Computed values

Crystal; Case; Theory; Remark; Result
α-cristobalite SiO2(101) with 4.9 single silanols per nm²; "etch step (*O)SiF3 + SF4(g) → *OSF3 + SiF4(g) (SF4 breaking the last Si-O back bond; once the site has reacted with 2 HF), 1.63 nm² cell"; r²SCAN+rVV10; not checked against measurements; "binding energy of the reactant to the surface (negative if bound) -0.55 eV; energy of the separated products relative to the separated reactants 0.17 eV; ΔE_rxn (separated reactants → separated products, best site found) -0.31 eV; energy of reaction from infinitely separated reactants to surface-bound products prior to desorption -0.15 eV"
H-covered Si(111); reaction SiCl2(g) + H* → SiHCl2* (insertion in a surface bond) at a surface Si atom, 1.15 nm² cell; ωB97M-V//r²SCAN+rVV10 with a CCSD(T) cluster correction; not checked against measurements; "binding energy before reaction (negative if bound) -0.28 eV; reaction energy relative to the separated reactants -1.86 eV"